First-principles data

* low-density a-InGaZnO<sub>4</sub> (ρ = 5.53 g/cm³), In atom (neighbours O at 2.13, 2.16, 2.18, 2.20, 2.24 and 2.42 Å; nearest metal Zn at 3.27 Å; 3.95 Å from the defect) at an O vacancy holding one H (charge 0; as H on metal; the missing O was bonded to 2 In and 1 Ga; nearest metals Ga at 1.7 Å, In at 2.6 Å, Ga at 2.9 Å, Zn at 3.2 Å and Ga at 3.5 Å): r²SCAN (remark: not checked against measurements; a learned potential made the glass; it may ionize in a larger cell; this method's Ga and In couplings were 30 to 70% too small in two measured radicals; the isotropic part lacks core polarization; this form is never the stable one in HSE06) isotropic hyperfine parameter a for In-115 164 MHz, smallest-magnitude eigenvalue of the In-115 hyperfine matrix 162 MHz, principal ¹¹⁵In hyperfine coupling constant of intermediate magnitude 162 MHz, principal value of A(¹¹⁵In) with the largest magnitude 168 MHz
* amorphous SiO2 with 1.4 free OH per nm², etch step (*O)2SiF2 + HF(g) → (*O)SiF3 + *OH (HF breaking the Si-O back bond, with a neighbouring group of the surface as the proton's relay; once the site has reacted with 1 HF), at the Si that starts bonded to F at 1.58, F at 1.58, O at 1.59 and O at 1.60 Å, whose 1.60 Å bond breaks, 1.45 nm² cell: transition-state theory on HSE06-D3(BJ)//r²SCAN+rVV10 with a CCSD(T) cluster correction (remark: r2SCAN+rVV10 missed its lab check on barriers; one patch of a glass that a learned potential made; one site of one small amorphous model; other bonds change too; the surface is metastable, as it has a lower form) log₁₀[r(1 Torr, 25 °C)/s⁻¹] for reaction from the gas phase (r per free site) -16.0, log₁₀[r(1 Torr, 250 °C)/s⁻¹] for reaction from the gas phase (r per free site) -7.8, log₁₀[r(1 Torr, 600 °C)/s⁻¹] for reaction from the gas phase (r per free site) -3.3, log₁₀[k(25 °C)/s⁻¹] for reaction from the adsorbed complex -12.1, log₁₀[k(250 °C)/s⁻¹] for reaction from the adsorbed complex -1.5, log₁₀[k(600 °C)/s⁻¹] for reaction from the adsorbed complex 4.2
* corundum (alumina), vacancy on the Al sublattice (VAl), charge -2, spin 1/2, about C1 symmetry, nucleus: O with 4 Al at 1.84 to 1.98 Å, 2.62 Å from the atom with the most spin: HSE ¹⁷O isotropic hyperfine coupling constant -1.50 MHz, anisotropic ¹⁷O hyperfine coupling constant b (A∥ = a + 2b) -3.79 MHz, nuclear quadrupole coupling constant of ¹⁷O 2.19 MHz, η<sub>EFG</sub> 0.43, atomic spin population (Voronoi partitioning) 0.018 electrons, p-orbital spin population in the atom's PAW sphere 0.017 electrons
* gaseous RuH2(CO)2, name: dicarbonyldihydridoruthenium: r²SCAN-D4//ωB97X-D3(BJ) (remark: not checked against measurements) ionisation energy (vertical) 8.80 eV, AIE (cation rearranges) 8.41 eV, electron affinity (vertical) 1.00 eV, AEA 1.60 eV, negative-ion vertical detachment energy 3.64 eV